{"formula": "Sc7Ga3N2", "sg": "Cmmm", "case": "neutral vacancy on the Sc sublattice (site 1 of 4), 24-atom simulation cell, with respect to the elemental phases", "xc": "r²SCAN-L", "remark": "doubtful: it includes the strain energy of another functional's geometry", "formation energy [eV]": 2.37}
{"formula": "Ti2SnN", "sg": "P63/mmc", "case": "neutral vacancy on the N sublattice, 32-atom simulation cell, with respect to the elemental phases", "xc": "PBEsol", "formation energy [eV]": 4.28}
{"formula": "V15Ru", "sg": "Pm-3m", "case": "neutral C interstitial, 32-atom cell, Ru-rich", "xc": "PET-MAD-S 1.6 (machine-learned potential)", "formation energy [eV]": -1.20}
{"formula": "Sr2Ag3AlSn4", "sg": "P-4m2", "case": "neutral Al antisite on the Sn site (site 3 of 3), 30-atom simulation cell, with respect to the elemental phases", "xc": "r2SCAN", "formation energy [eV]": 0.37}
{"formula": "Y3Fe4Si4", "sg": "I-43m", "case": "neutral Y antisite on the Fe site, 33-atom simulation cell, with respect to the elemental phases", "xc": "r2SCAN", "formation energy [eV]": 2.85}
{"formula": "Ta3MoC2", "sg": "P3m1", "case": "neutral vacancy on the Ta sublattice (site 2 of 3), 24-atom simulation cell, with respect to the elemental phases", "xc": "SevenNet-0 (machine-learned potential)", "formation energy [eV]": 3.93}
{"formula": "Pb4S2SeTe", "sg": "C2", "case": "neutral Pb antisite on the Te site, 32-atom simulation cell, with respect to the elemental phases", "xc": "AM05", "remark": "doubtful: it includes the strain energy of another functional's geometry", "formation energy [eV]": 2.41}
{"formula": "K2Cu3Se4O12", "sg": "P-1", "case": "neutral vacancy on the Se sublattice (site 1 of 2), 42-atom simulation cell, with respect to the elemental phases", "xc": "MACE-MPA-0 (machine-learned potential)", "formation energy [eV]": 4.09}
{"formula": "Mg2Pd9In", "sg": "P4/mmm", "case": "neutral In antisite on the Pd site (site 4 of 4), 24-atom simulation cell, with respect to the elemental phases", "xc": "PET-MAD-S 1.6 (machine-learned potential)", "formation energy [eV]": -0.83}
{"formula": "La3ScO", "sg": "Pm-3m", "case": "neutral H interstitial defect, 35-atom simulation cell, with respect to the elemental phases", "xc": "r2SCAN", "formation energy [eV]": -0.74}
{"formula": "Nb3Mo3SnGe", "sg": "R3", "case": "neutral Ge antisite on the Sn site, 32-atom simulation cell, with respect to the elemental phases", "xc": "r2SCAN", "formation energy [eV]": -0.73}
{"formula": "Ru6CoCuAl8", "sg": "P4/mmm", "case": "neutral Co antisite on the Ru site (site 3 of 4), 32-atom simulation cell, with respect to the elemental phases", "xc": "r2SCAN", "formation energy [eV]": 0.48}
{"formula": "Se2S", "sg": "P1", "case": "neutral Se-on-S antisite (site 1 of 2), 36-atom cell, S-rich", "xc": "rev-vdW-DF2", "formation energy [eV]": 0.07}
{"formula": "MgGeP2", "sg": "P-4m2", "case": "neutral P antisite on the Ge site, 32-atom simulation cell, with respect to the elemental phases", "xc": "MS0", "formation energy [eV]": 1.28}
{"formula": "Nb3As2P", "sg": "Imm2", "case": "neutral P-on-As antisite (site 2 of 3), 36-atom cell, from the pure elements", "xc": "SevenNet-0 (machine-learned potential)", "formation energy [eV]": -0.60}
{"formula": "InGa5AlSb7", "sg": "Cm", "case": "neutral vacancy on the Sb sublattice (site 5 of 7), 42-atom simulation cell, with respect to the elemental phases", "xc": "LDA", "remark": "doubtful: it includes the strain energy of another functional's geometry", "formation energy [eV]": 2.16}